Calculated properties

Compound	Space group	System	Theory	Remark	Result
La$_{2}$O(110)	P4/mmm	10.2 Å thick film	GGA-PBEsol	-	calculated energy gap 0.00 eV
ZnMgSrGe$_{2}$	I$\bar{4}$m2	-	GGA-PBEsol	-	elastic constant C$_{33}$ 87.45 GPa; elastic constant C$_{44}$ 28.81 GPa; ν$_{H}$ 0.275; aggregate compressional wave velocity V$_{P}$ 4.323 km/s; transverse elastic wave velocity in the polycrystal 2.407 km/s; elastic-constant Debye temperature T$_{D}$ 288.0 K
Mn$_{2}$CaNP	Cmcm	-	HSE	-	total magnetic moment per atom 1.37 μB/atom
Hg$_{7}$Se$_{2}$Te$_{5}$	Cm	neutral Hg vacancy (site 7 of 7), 42-site supercell, all Δμ = 0 relative to the elemental phases	DFT-LDA	doubtful: it includes the strain energy of another functional's geometry	energy of formation 2.25 eV
ScB$_{4}$(100)	P4/mbm	10.4 Å thick film	r²SCAN	-	⟨d$_{NN}$⟩ 1.814 angstrom; z$_{max}$ − z$_{min}$ of the slab's atomic positions 9.417 angstrom; shortest interatomic distance 1.571 angstrom
ordered Ca$_{4}$As$_{2.5}$P$_{0.5}$	I$\bar{4}$	neutral Ca vacancy (site 2 of 2), 28-atom host supercell	r²SCAN	-	average outward relaxation of the first-neighbor shell around the defect -0.350 angstrom; max. displacement of host atoms 1.004 angstrom
Ti$_{5}$Ta	P6/mmm	-	PET-OMat-S (machine-learned potential)	-	elastic-constant Debye temperature T$_{D}$ 329.5 K
As$_{2}$SSe$_{2}$	C2/m	substitutional Cl on the Se site (3-fold site), 1/12 substitution	r2SCAN+D3(BJ)-ATM	-	net magnetic moment of the simulation cell (spin only) 1 μ_B; max. atomic spin moment m$_{s}$ 0.173 μ_B
HgLi$_{2}$HF$_{6}$	C2/m	neutral F vacancy (next to 1 Hg and 2 Li), 30-site supercell, all Δμ = 0 relative to the elemental phases	vdW-DF2	doubtful: it includes the strain energy of another functional's geometry	energy of formation 0.99 eV
AlZnCu$_{2}$Te$_{4}$	I$\bar{4}$2m	-	GGA-PBEsol	-	mean density of states in a window of roughly ±0.4 eV centred on E$_{F}$ 0.441 states/eV per atom
V$_{3}$O$_{7}$ (trivanadium heptaoxide)	Pmmn	neutral vanadium vacancy (8-fold site), 40-atom host supercell	r2SCAN+D3(BJ)	-	max. displacement of host atoms 1.607 angstrom
W$_{3}$NbCN$_{3}$	P$\bar{6}$m2	substitutional Ta on the W site, 1/9 substitution	GGA-PBEsol	-	energy of substitution -1.74 eV